r2SCAN+rVV10//rev-vdW-DF2 predicts that SiCl(CH3)3 adsorbed on Mo(110) (remark: the same calculation in rev-vdW-DF2 missed its lab check) has an adsorption energy (negative values indicate binding) of -0.79 eV and a formation energy ΔEf with respect to gaseous CH4, SiH4, HCl and H2 of -1.13 eV. RPBE-D3//r2SCAN+rVV10 gives HF adsorbed on chlorinated α-Al2O3(0001), with 5.1 terminal Cl and 5.1 bridging OH per nm² (coverage 0.73 per nm², intact) (remark: not checked against measurements) an E_ads (negative for stable adsorption) of -0.33 eV. RPBE-D3//r2SCAN+rVV10 gives adsorbed HfCl4 on a bare β-Si3N4 (0001) surface (coverage 0.67 per nm², intact) (remark: not checked against measurements; partly dissociated, with a bond stretched by over 18%; the surface is metastable, as it has a lower form) an E_ads (negative for stable adsorption) of -4.82 eV. HSE06-D3//r2SCAN+rVV10 predicts that 3-hexyne adsorbed on amorphous SiO2 with 4.1 Si-CH3 per nm² (coverage 0.69 per nm², intact) (remark: not checked against measurements; one small patch, and a learned potential made the glass; at best metastable, as a reacted form is lower in r2SCAN+rVV10) has an E_ads (negative for stable adsorption) of -0.75 eV. RPBE-D3//r2SCAN+rVV10 gives BCl3 adsorbed on Si(100)-(2×1), with one NH2 and one H on each dimer, and every NH2 on the same side of the row (coverage 0.85 per nm², intact) (remark: not checked against measurements) an E_ads (negative for stable adsorption) of -1.30 eV. HSE06-D3//r2SCAN+rVV10 predicts that MoF6* on rutile TiO2(110) fluorinated with 5.2 on-top and 5.2 bridging F per nm² (coverage 0.87 per nm², intact) (remark: not checked against measurements; depends on the slab's thickness; the surface is metastable, as it has a lower form) has an E_ads (negative for stable adsorption) of -0.40 eV. RPBE//rev-vdW-DF2 predicts that AlH2(dmap) adsorbed on Al/Ni-terminated NiAl(110) (dmap: 1-dimethylamino-2-propoxide) (remark: the same calculation in rev-vdW-DF2 missed its lab check) has an adsorption energy (negative values indicate binding) of -0.90 eV and a formation energy E_f with respect to solid aluminum and gaseous CH4, H2O, NH3 and H2 of 4.19 eV. ωB97M-V//r2SCAN+rVV10 gives (2,4-dimethylpentadienyl)(ethylcyclopentadienyl)ruthenium adsorbed on Si0.5Ge0.5(100)-(2×1), with one H on each dimer atom (coverage 0.82 per nm², intact) (remark: not checked against measurements; one random arrangement of the alloy) an E_ads (negative for stable adsorption) of -0.74 eV. RPA@PBEsol//r2SCAN+rVV10 predicts that RuO4 on 1 ML fcc-site H preadsorbed on Ru(0001) (coverage 0.99 per nm², intact) (remark: not checked against measurements; at best metastable, as a reacted form is lower in r2SCAN+rVV10) has an E_ads (negative for stable adsorption) of -0.39 eV. rev-vdW-DF2 gives atomic chlorine adsorbed on iridium (111) with oxygen preadsorbed at 5.8 atoms/nm² (1.03 nm² cell) (remark: this method missed its lab check on clean surfaces) an adsorption energy (negative values indicate binding) of -2.95 eV and a change in adsorption energy relative to the clean surface (positive = weaker binding) of 0.27 eV. r2SCAN+rVV10//rev-vdW-DF2 gives Al(C2H5)3 adsorbed on Al-terminated RuAl(100) precovered with 1.9 tmm per nm² (1.07 nm² cell, tmm: trimethylenemethane) (remark: the same calculation in rev-vdW-DF2 missed its lab check on clean surfaces) an adsorption energy (negative values indicate binding) of -1.91 eV and a change in adsorption energy relative to the clean surface (positive = weaker binding) of -0.02 eV. optB88-vdW//rev-vdW-DF2 predicts that CH3I adsorbed on Si-terminated t-WSi2(112) (remark: the same calculation in rev-vdW-DF2 missed its lab check) has an adsorption energy (negative values indicate binding) of -0.57 eV and a formation energy taking CH4(g), HI(g) and H2(g) as reference states of 0.07 eV.